rev-vdW-DF2 gives CCHCC(O)CH₂CH₂CC on Ir(100) a shortest C-Ir distance (adsorbate C, surface Ir) of 1.96 angstrom, a shortest O-Ir distance (adsorbate O, surface Ir) of 2.02 angstrom, a longest intra-adsorbate C-C bond length of 1.54 angstrom and an intra-adsorbate C–O bond length of 1.37 angstrom.